Simulation summary

We ran harmonic transition-state theory on rev-vdW-DF2 on the reaction TaF* → Ta* + F* on Al-terminated Al3Ta(110) precovered with 9.3 C per nm² (1.4 nm² cell) (remark: this method missed its lab check on clean surfaces' barriers; the surface itself rearranges; the layer rearranges into a lower form than its reference; the layer has a lower arrangement that the search missed; the barrier may be too high, as the path starts above the reactants' lowest state; the saddle has no imaginary mode on a rigid slab; counts from the reactant's rearranged layer; the top may be too high, as its layer is in a higher form than the reactant's; the search may have missed a lower arrangement of the layer; may include a further rebuilding of the surface; the barrier may be too low, as DFT didn't follow the whole path) and found that its log10 of the site-normalized backward rate constant in s⁻¹ at unit coverages, 300 °C is -8.6.

We ran LAK on r2SCAN geometries on an H atom (neighbours In at 1.84 Å (which has 5 O), In at 1.86 Å (5 O); nearest O at 2.40 and 2.53 Å; H at 2.20 Å) at an O vacancy holding two H (charge 0; as two H on metals; the missing O was bonded to 3 In and 1 Ga; nearest metals In at 2.1 Å, Ga at 2.2 Å, In at 2.3 Å, In at 2.4 Å and In at 3.3 Å) in amorphous In-Ga mixed oxide with a molar In-to-Ga ratio of 3:1 (remark: such values missed their lab check, which had only other elements; a learned potential made the glass) and found that its ²H quadrupolar coupling constant (C_Q) is 0.085 MHz and its electric-field-gradient (EFG) asymmetry η is 0.06.

When P at the Mg position in ordered Mg<sub>0.5</sub>Zn<sub>0.5</sub>Se in P-4m2, No. 115 (chemically ordered alloy) is calculated with G0W0@r2SCAN + r2SCAN+rVV10 relaxation energies (remark: the host's gap may be too narrow; not converged with the cell's size; not checked against measurements), the ε(0/1+) − E<sub>v</sub> is 2.13 eV and the ε(1−/0) − E<sub>v</sub> is 2.75 eV.

When the reaction Si-C + CH3OH → Si-OCH3 + H-C of one molecule with one Si-C bond in H-containing amorphous SiBCN (8 at.% H, simulated as Si<sub>28</sub>B<sub>24</sub>N<sub>54</sub>C<sub>8</sub>H<sub>10</sub>) (product of attack on Si bonded to 3 N and 1 C, at one 1.93 Å bond chosen for a low-energy TS, the leaving C linked to 2 B and 2 Si with angles of 95°, 112° and 129° to that bond) is calculated with r2SCAN+rVV10 (remark: the glass is a bond-switching model; other bonds change too), the Si···C separation of the attacked centre and the leaving atom is 3.14 angstrom, the Si–O_mol distance at the attacked Si is 1.64 angstrom, the distance d(O–H) between the molecule's O and the H being transferred is 1.68 angstrom and the C(leaving)–H(transferred) distance is 1.09 angstrom.

We ran r2SCAN+rVV10 on an O atom (in a molecule with no bond to the surface; bonded to C; accepting an H bond from O) of intact adsorbed hexafluoroacetylacetone (enol) on amorphous Si3N4 with 4.3 NH2 and 4.3 NH per nm² (coverage 0.86 per nm²) (remark: one small patch, and a learned potential made the glass; the surface is metastable, as it has a lower form; at best metastable, as a reacted form is lower) and found that its bond length d(O-C) is 1.24 angstrom, its d(H···A) of the H-bond accepted from O is 1.63 angstrom and its z − z(top heavy atom of the adsorbate-free surface) is 1.8 angstrom.

We ran RPBE on r2SCAN+rVV10 geometries on an MFM capacitor of tetragonal (P4mm) PbTiO<sub>3</sub> (001) with its Ru-terminated RuAl(001) top and bottom electrodes shorted (16 cation planes thick, ending in TiO2 below and PbO above, CsCl-type RuAl strained to fit the film, abrupt single-domain model, at the bottom electrode) (remark: the same calculation in r2SCAN+rVV10 missed its lab check; the electrode is strained by up to 8.0%; carriers spilled into the film in r2SCAN+rVV10, so barriers and fields reflect a pinned band edge, not the interface; includes any change in the interface's bonding) and found that its ferroelectric modulation of the electron barrier height (polarisation away from minus towards the electrode) is 0.87 eV.

When an ordered monolayer of the alkyne C8H6 (R-C≡CH → RCC* + ½ H2, R = phenyl) on bare Ta(110) substrate (molecular coverage 5.21 nm⁻², 2 per periodic cell) is calculated with rev-vdW-DF2 (remark: not checked against measurements), the ΔE<sub>rxn</sub> per molecule (vs uncoated surface + gas, negative if favourable) is -3.81 eV, the ΔE<sub>rxn</sub> per unit area (vs uncoated surface + gas, negative if exothermic) is -19.9 eV/nm² and the work function of the bare surface is 5.00 eV.

We ran DFT (r2SCAN) on a Zn atom (bonded to 5 O; 3.99 Å from the defect) at an O vacancy holding one H (charge -1; as H on metal; the missing O was bonded to 4 Zn; nearest metals Zn at 1.8 Å, Zn at 1.9 Å, Zn at 2.1 Å, Zn at 2.1 Å and Ga at 3.5 Å) in non-crystalline In–Ga–Zn oxide with [In]:[Ga]:[Zn] = 5:1:6 (remark: not checked against measurements; a learned potential made the glass; it may ionize in a larger cell; metals trap two of the electrons, and in HSE06 such forms are almost never as stable as charge +1; without the cell's charged background, about 0.2 eV higher per unit of positive charge; with the core hole its sign may differ) and found that its ΔE<sub>B</sub>(Zn 1s, initial state) with respect to the pristine-film Zn average is -0.46 eV and its initial-state contribution to the Zn 1s binding energy shift, referenced to the same atom with no defect present is -0.19 eV.